Computed values

r²SCAN gives Pt diffusion along the coincidence interface of Rh(111) with O-terminated α-quartz SiO2(0001) (matched at 13:4 surface cells, rotated by 13.9°, SiO2 strained by -1.5% and -1.5%) (remark: this method missed its lab check; an idealized interface) an energy of the substitutional Pt above the most stable state of Pt there of 0.00 eV, an energy of the pair of substitutional Pt and a vacancy on Rh sites above the most stable state of Pt there of 0.35 eV and an energy of the Pt interstitial or interstitialcy above the most stable state of Pt there of 0.76 eV.